Computed values

At the r2SCAN+rVV10 level, a Cl atom (bonded to Hf; one of 2 alike) of intact adsorbed HfCl4 on Mo(110) with half a monolayer of O adsorbed at three-fold hollows in a (2×1) pattern (surface concentration Γ = 0.89 nm⁻²) (remark: at best metastable, as a reacted form is lower) shows an interatomic distance between bonded Cl and Hf atoms of 2.33 Å and a height relative to the topmost heavy atom of the surface before adsorption of 3.2 Å.

At the r2SCAN+rVV10 level, a Cl atom (in Cl3Hf; bonded to Hf; one of 3 alike) of the adsorbed product of the step O-H* + HfCl4 → O-HfCl3* + HCl on Si(111), with one OH on each top Si atom (coverage 0.87 per nm²) (remark: an idealized termination; the product may have lower forms) shows an interatomic distance between bonded Cl and Hf atoms of 2.33 Å and a height relative to the topmost heavy atom of the surface before adsorption of 2.6 Å.